* SbTe4 (R-3m, No. 166): rev-vdW-DF2 magnetic moment 0.00 μB/atom
* Sb12SiO20 (I23, No. 197): hybrid DFT (HSE06) formation energy -1.34 eV/atom
* ZnCo2Se4 (Fd-3m, No. 227), temperature: 600, bands: hse06, carriers: electrons, doping: 19: AMSET without the carriers' screening of phonons (r²SCAN's bands fitted to HSE06's, with spin-orbit coupling) rate at which polar phonons scatter electrons in the pure crystal at 600 K 11.6 per ps, Seebeck coefficient with 10¹⁹ electrons per cm³ at 600 K by AMSET -536 μV/K
* Zr6TiN6H2 (R3m, No. 160): linear response in r²SCAN electron-phonon coupling λ 0.27
* AlGeP (P3m1), temperature: 300: Boltzmann equation in PET-MAD, on a structure that the potential relaxed and DFT didn't share of the lattice thermal conductivity that is tunnelling between modes at 300 K by the Boltzmann equation in a learned potential 0.28 %, share of the heat-carrying phonons' scattering that is by four-phonon collisions at 300 K by the Boltzmann equation in a learned potential 7.9 %, free path beyond which half of the heat is carried at 300 K by the Boltzmann equation in a learned potential 117.0 nm, lattice thermal conductivity along a at 300 K by the Boltzmann equation in a learned potential 48.25 W/(m K), lattice thermal conductivity along b at 300 K by the Boltzmann equation in a learned potential 48.25 W/(m K), lattice thermal conductivity along c at 300 K by the Boltzmann equation in a learned potential 25.38 W/(m K)
* Sr2VWO6 (Fm-3m, No. 225): DFT (r2SCAN) density 6.84 g/cm³, cohesive energy 6.25 eV/atom
* (01-15) Hf2TiNbN4 surface (R-3m, No. 166): DFT (r2SCAN) surface energy 1.89 J/m2
* CuAsSe (Pnma), (201) surface: DFT (r2SCAN) work function 4.66 eV
* Y2AlTeSeBr3Cl2 (Pcc2): hybrid DFT (HSE06) theoretical band gap 3.29 eV
* Fe2Pt2O7 (P21/c, No. 14): r²SCAN+U formation energy -1.15 eV/atom
* ScRh2Al (Fm-3m, No. 225): DFT (r2SCAN) volume 14.8 Å³/atom
* SrIr2O6 (P-31m, No. 162): DFT (r2SCAN) formation energy -1.40 eV/atom
* (1 0 2) LaZnPO surface (P4/nmm, No. 129): r²SCAN+rVV10 surface energy 0.89 J/m2
* Be2Nb2O7 (C2/c, No. 15): hybrid DFT (HSE06) volume 10.0 Å³/atom
* Fe3ScO6 (Ia-3, No. 206), gap: HSE06, wavelength: 193, period: 100, width: 30, height: 150: r²SCAN with the gap of HSE06, with independent particles film's refractive index n at 193 nm 2.28, film's extinction coefficient k at 193 nm 1.08
* Li2PdAu (Fm-3m, No. 225): DFT (r2SCAN) volume 13.6 Å³/atom
* CdI (R-3m): DD-RSH-CAM with spin-orbit coupling theoretical excess of the least direct gap over the band gap by DD-RSH-CAM 0.00 eV
* NF3 (Fd-3, No. 203): hybrid DFT (HSE06) theoretical band gap 9.04 eV
* BeCr2O4 (Fd-3m, No. 227), temperature: 300, mass of: Be, mass: 24.3: Boltzmann equation in PET-OMat, on a structure that the potential relaxed and DFT didn't, with Be's mass set to 24.3 share of the lattice thermal conductivity that is tunnelling between modes at 300 K by the Boltzmann equation in a learned potential, with one element's mass changed 2.42 %, share of the heat-carrying phonons' scattering that is by four-phonon collisions at 300 K by the Boltzmann equation in a learned potential, with one element's mass changed 3.2 %, free path beyond which half of the heat is carried at 300 K by the Boltzmann equation in a learned potential, with one element's mass changed 71.7 nm, lattice thermal conductivity along a at 300 K by the Boltzmann equation in a learned potential, with one element's mass changed 23.61 W/(m K), lattice thermal conductivity along b at 300 K by the Boltzmann equation in a learned potential, with one element's mass changed 23.61 W/(m K), lattice thermal conductivity along c at 300 K by the Boltzmann equation in a learned potential, with one element's mass changed 23.61 W/(m K)
* Bi2S3 (Pnma, No. 62): r²SCAN with the gap of HSE06, with independent particles film's extinction coefficient k at 193 nm 2.33, film's refractive index n at 193 nm 1.13
* Sc3Ru4Sn (Im-3m), gap: HSE06, wavelength: 365, period: 100, width: 30, height: 100: Meep, on r²SCAN wire-grid extinction ratio at 365 nm 32.9 dB, wire-grid transmittance at 365 nm 71 %
* K4(O2)F2 (C2/m): r²SCAN+rVV10 magnetic moment 0.00 μB/atom
* ScZr2N3 (P4/nmm), (001) surface: DFT (r2SCAN) surface energy 1.49 J/m2
* ordered Hg0.5Zn0.5I2 (I-4, No. 82): DFT-LDA bulk modulus 15 GPa
* RbKSi6As6 (Cm): DD-r²SCANH with spin-orbit coupling excess of the least direct gap over the band gap by DD-r2SCANH 0.02 eV
* Sn2Ge (P42/ncm, No. 138): DFT (r2SCAN) density 5.38 g/cm³, energy above competing phases 42 meV/atom, cohesive energy 3.42 eV/atom
* (1 1 2) tetragonal scheelite BiVO4 surface (I41/a, No. 88): DFT (r2SCAN) surface energy 0.52 J/m2
* Hf4N3 (I-43m, No. 217): DFT (r2SCAN) magnetic moment 0.03 μB/atom
* Sr2CeO4 (Pbca, No. 61): hybrid DFT (HSE06) theoretical least direct gap 4.23 eV
* Ca2BeSi3 (P6/mmm, No. 191): DFT (r2SCAN) shear modulus 56 GPa, Young's modulus 133 GPa
* InAl3As4 (I-42m): hybrid DFT (HSE06) theoretical least direct gap 2.17 eV
* BaCuO2 (P4/mmm), temperature: 300: Boltzmann equation in PET-OMat, on a structure that the potential relaxed and DFT didn't share of the lattice thermal conductivity that is tunnelling between modes at 300 K by the Boltzmann equation in a learned potential 5.67 %, share of the heat-carrying phonons' scattering that is by four-phonon collisions at 300 K by the Boltzmann equation in a learned potential 7.3 %, free path beyond which half of the heat is carried at 300 K by the Boltzmann equation in a learned potential 10.6 nm, lattice thermal conductivity along a at 300 K by the Boltzmann equation in a learned potential 4.02 W/(m K), lattice thermal conductivity along b at 300 K by the Boltzmann equation in a learned potential 4.02 W/(m K), lattice thermal conductivity along c at 300 K by the Boltzmann equation in a learned potential 2.70 W/(m K)